Simulation summary

r2SCAN gives LaCoAl4 in Pmma a G of 66 GPa and a Young's modulus E of 158 GPa. r2SCAN gives SrCa₂MgSi₂O₈ in P3̄ a G of 66 GPa and a Young's modulus E of 166 GPa. r2SCAN predicts that double perovskite Ba₂ScNbO₆ has a G of 101 GPa and a Young's modulus E of 250 GPa. r²SCAN+U predicts that MnTeO3 in Pnma has a G of 45 GPa and a Young's modulus E of 114 GPa. r2SCAN gives BiMoO₄ in Cmcm a G of 66 GPa and a Young's modulus E of 171 GPa. r²SCAN+rVV10 predicts that ordered Rb₀.₅K₀.₅S in P6̄2m has a G of 10 GPa and a Young's modulus E of 25 GPa. r2SCAN gives Hg₄SiS₆ in Cc a G of 18 GPa and a Young's modulus E of 46 GPa. r2SCAN gives SrBiO₂Cl in Cmcm a G of 18 GPa and a Young's modulus E of 48 GPa. r²SCAN+rVV10 predicts that Pb15TiO17 in Pmm2 has a G of 22 GPa and a Young's modulus E of 55 GPa. r2SCAN predicts that Sr₂O(CN₂) in Pnma has a G of 25 GPa and a Young's modulus E of 66 GPa. r2SCAN predicts that MnAl₂Si in P6₃/mmc has a G of 85 GPa and a Young's modulus E of 210 GPa. r2SCAN gives La₂GdO₃ in Immm a G of 71 GPa and a Young's modulus E of 181 GPa. r2SCAN predicts that L12 Mn3Ge in Pm-3m has a G of 67 GPa and a Young's modulus E of 160 GPa. r2SCAN gives CsNaZn₃O₄ in Cm a G of 41 GPa and a Young's modulus E of 106 GPa. r2SCAN gives FePd₁₂Sn₃ in P4/mmm a G of 56 GPa and a Young's modulus E of 151 GPa. r2SCAN predicts that Hf₅AgSb₃ in P6₃/mcm (NM calculation) has a G of 62.9 GPa and a Young's modulus E of 163 GPa.